Ti3WAl2C2 in P3m1, neutral C vacancy (next to 6 Ti), 32-atom cell, from the pure elements | r2SCAN meta-GGA | energy of formation 3.19 eV